Simulation summary

r2SCAN+rVV10 run on Ba2HfO4 [#139] finished: density = 7.41 g/cm³, energy above competing phases = -9 meV/atom, cohesive energy = 6.71 eV/atom